Calculated properties

compound & space group & system & method & result \\
\hline
AlGaCu$_2$Se$_2$S$_2$ & C2 & S vacancy & DD-RSH-CAM & (+2/0) CTL above the VBM 0.72 eV; (+2/0) CTL below the CBM 2.11 eV; (0/-1) CTL above the VBM 2.25 eV; (0/-1) CTL below the CBM 0.57 eV; (-1/-2) CTL above the VBM 2.37 eV; (-1/-2) CTL below the CBM 0.45 eV \\
Cu(C$_4$H$_4$N$_2$)(SCN) & P2$_1$ & - & r2SCAN+rVV10 with HSE06 band edges & p-type Fermi-level pinning energy relative to the valence band maximum -0.04 eV; n-type doping limit below the CBM 1.29 eV \\